Simulation summary

* AlCl3 (C2/m, monoclinic), freestanding sheet, layer count 4: PBE+D3(BJ) cleavage energy 0.19 J/m^2
* trigonal NbSnS$_{4}$ (#156): r²SCAN+D3(BJ) near-Fermi-level density of states (DOS, window half-width ≈ 0.4 eV) 0.317 states/eV per atom
* triclinic SnPbGe$_{2}$Si$_{2}$ (#1): PET-MAD-S 1.6 (machine-learned potential) V/N 26.3 Å³ per atom
* AlBN2 (Cm), (010) surface, 4.0 Å film: HSE06@PBE ionization potential 5.68 eV
* hexagonal LiGaGe (#186), (11$\bar{2}$0) slab, 10.5 Å thick layer: MACE-MPA-0 (machine-learned potential) specific surface energy 0.59 J/m^2
* rock-salt SrTe, (110) slab, 11.9 Å thick layer: r²SCAN ionization potential 4.21 eV
* trigonal HgCd$_{2}$S$_{2}$Se (#156), (11$\bar{2}$0) slab, 8.5 Å thick layer: LDA ionization potential 5.98 eV
* trigonal Co$_{3}$V$_{2}$Si$_{4}$ (#164): PBEsol unit-cell parameter a 3.741 angstrom, c 9.600 angstrom
* rhombohedral In (#166), (10$\bar{1}$1) slab, 8.6 Å thick layer: PBE work function 3.90 eV; vs experimental value: In (I4/mmm): work function = 4 eV
* monoclinic HfVO$_{4}$ (#4): r²SCAN+D3(BJ)-ATM calculated largest E$_{g}$ near the Fermi energy 0.940 eV, calculated electronic gap between occupied and empty levels 0.152 eV
* TiSb2 (I4/mcm), neutral Sb-on-Ti antisite, 24-atom cell: PBE near-Fermi-level density of states (DOS, window half-width ≈ 0.4 eV) 0.476 states/eV per atom
* HgAl2S4 (I41/amd), Bi substituting for Hg, 1 in 4: MACE-MPA-0 (machine-learned potential) ΔE$_{sub}$ 0.95 eV
* hexagonal MgBi (#187), indium on the bismuth site ($\mathrm{In_{Bi}}$), +1% biaxial strain in the (0001) plane, 1/18 doping: PBE near-Fermi-level density of states (DOS, window half-width ≈ 0.4 eV) 0.503 states/eV per atom
* orthorhombic ordered Sc$_{0.5}$Ga$_{0.5}$N (#31), (100) slab, 10.0 Å thick layer: PBEsol calculated min. direct gap 2.474 eV
* beta-Si3N4 (P63/m), (0001) surface, 7.2 Å film: HSE06@PBE calculated band gap 3.33 eV; vs experimental value: bulk Si3N4 (amorphous): band gap = 5.0 eV (stoichiometric)
* zinc-blende Sn$_{0.5}$Ge$_{0.5}$, (110) slab, 10.8 Å slab, dangling bonds saturated with H: HSE06 EA 3.57 eV